SbAs3O4F4 (P1) by r2SCAN50 (remark: doubtful: it includes the strain energy of another functional's geometry) -> energy of mixing from AsOF and SbOF in the P21 structure -7.295 meV/atom